We ran r2SCAN+rVV10 on Sn(100) grown on Y3Ge4(001) and found that its work of separation is 1.44 J/m², its shortest distance across is 2.77 Å and its contact potential is 1.05 eV.